Simulation summary

Task: estimate the MS0 result for Li2GeBr4 (I4/mmm).
Answer: V/N 29.1 Å³ per atom